First-principles data

ScTc2O8Cl (P-3m1) by r²SCAN => volume 16 Å3/atom
FeIr intermetallic (No. 12) by r2SCAN+SOC => magnetocrystalline anisotropy energy per unit volume 11.0 MJ/m³, magnetocrystalline anisotropy energy 1.8 meV per magnetic atom
C14H14CuN4O8 (No. 2) by r2SCAN+rVV10 => site-resolved magnetic moment (Cu) 0.66 μB
C32H37BrO5 (No. 1) by r2SCAN+rVV10 shifted to the HSE06 gap => lowest photon energy with direct absorption coefficient α_dir ≥ 1 μm⁻¹ 3.86 eV, computed absorption edge offset above E_g 0.04 eV, lowest photon energy with direct absorption coefficient α_dir ≥ 10 μm⁻¹ 4.46 eV, absorption coefficient at 589 nm from direct transitions 0.00 per μm, ideal PCE at 0.5 μm absorber thickness (direct transitions only) 0.1 %
Ti5TaO12 (C2/m) by HSE06 => average electron effective mass 1.10 m₀
MnSbSe2I (No. 12) by r2SCAN+SOC => magnetocrystalline anisotropy energy per unit volume 0.15 MJ/m³, magnetocrystalline anisotropy energy 0.13 meV per magnetic atom
calcium lanthanum antimonide (CaLa3Sb4) (No. 221) by r2SCAN+rVV10 => minimum Ca–Sb interatomic distance 3.25 Å, minimum La–Sb interatomic distance 3.25 Å
calcium lanthanum manganese oxide (Ca2LaMn3O9) (No. 62) by r2SCAN+U => minimum Mn–O interatomic distance 1.91 Å, minimum Ca–O interatomic distance 2.36 Å, minimum La–O interatomic distance 2.42 Å
ordered Sn2Sb0.5As2.5 (No. 139) by r²SCAN => minimum Sn–As interatomic distance 2.86 Å, minimum Sb–As interatomic distance 2.88 Å
lithium holmium germanide (LiHo4Ge4) (No. 62) by r²SCAN => average Bader volume of Li 3.8 Å^3, average Bader volume of Ho 17.9 Å^3, average Bader volume of Ge 30.6 Å^3
ScNi3 intermetallic (No. 221) by r²SCAN => reflectance trough wavelength 400 nm, R at the reflectance dip 54 %
Mo3PtN (Pm-3m) by r²SCAN => volume-specific absorption cross-section σ_abs/V of a small sphere in H₂O (400–700 nm) 12 μm²/μm³, volume-specific absorption cross-section σ_abs/V of a small sphere in H₂O (700–1350 nm) 3.7 μm²/μm³
InGeS3 (C2/m) by r2SCAN+rVV10 shifted to the HSE06 gap => n (λ = 589 nm, E at 43° to c) 2.81, refractive index n_b at 589 nm 2.87, principal refractive index at 589 nm (42° from a) 2.89
Sc2CoAg (P4/mmm) by r²SCAN => volume-specific absorption cross-section σ_abs/V of a small sphere in H₂O (400–700 nm) 19 μm²/μm³, volume-specific absorption cross-section σ_abs/V of a small sphere in H₂O (700–1350 nm) 8.6 μm²/μm³
Ca2Ag2Ga (C2/m) by r²SCAN => free-carrier plasma energy without interband screening 3.48 eV, smallest principal value of unscreened ħω_p 2.61 eV, lowest plasmon excitation energy 10.60 eV, plasmonic FOM (−Re ε/Im ε) at 633 nm 0.69, total solar absorptance of an opaque surface 31 %, luminous transmittance T_lum for a 10 nm thin film 35 %
Ba2Ag3AuIn4 intermetallic (No. 115) by r²SCAN => imaginary dielectric function ε_2 (interband only) at 3 eV 5.0, imaginary dielectric function ε_2 (interband only) at 5 eV 5.2
calcium nickel oxide (CaNi2O4) (No. 2) by r2SCAN+U => V_zz at the Ca nucleus -4.32 ×10²¹ V/m², EFG asymmetry parameter η at the Ca site 0.25, size of the Ca NMR quadrupolar coupling C_Q 4.26 MHz, highest NQR transition frequency for Ca 0.908 MHz, V_zz at the Ni nucleus -2.58 ×10²¹ V/m², EFG asymmetry parameter η at the Ni site 0.75
sodium scandium plutonium sulfide (Na2ScPuS4) (No. 10) by r²SCAN => net spin moment 0.0 μB/atom
CaAu10Al2 intermetallic (No. 69) by r²SCAN => V_zz at the Ca nucleus 2.62 ×10²¹ V/m², EFG asymmetry parameter η at the Ca site 0.00, size of the Ca NMR quadrupolar coupling C_Q 2.59 MHz, highest NQR transition frequency for Ca 0.555 MHz, V_zz at the Al nucleus 0.72 ×10²¹ V/m², EFG asymmetry parameter η at the Al site 0.41
Mg2Ir2Zn (Immm) by r²SCAN (remark: metallic, and in good metals electrons carry most of the heat) => bulk/shear modulus ratio 2.84, P-wave velocity V_P 4.31 km s⁻¹, shear wave velocity 2.11 km s⁻¹, Debye sound velocity v_D 2.37 km s⁻¹, Debye temperature (Θ_D) 275 K, κ_ph,min 0.72 W/mK
Li4NiGeO6 (C2) by r2SCAN+U => average electron effective mass 3.50 m₀
ordered Hf0.5Zr1.5BiP (No. 156) by r²SCAN => real relative permittivity (n² − k²) at 633 nm 5.4, imaginary part of the dielectric function at 633 nm 18
thallium uranium vanadium oxide (TlUV2O8) (No. 164) by r2SCAN+U shifted to the HSE06 gap => refractive index at 589 nm (E ⊥ c) 2.00, index of refraction for c-polarized light (589 nm) 2.07
BaCr(AsO4)2 (No. 12) by r2SCAN+U shifted to the HSE06 gap => computed absorption edge offset above E_g 0.36 eV, lowest photon energy with direct absorption coefficient α_dir ≥ 10 μm⁻¹ 2.97 eV, absorption coefficient at 589 nm from direct transitions 0.00 per μm, ideal PCE at 0.5 μm absorber thickness (direct transitions only) 10.1 %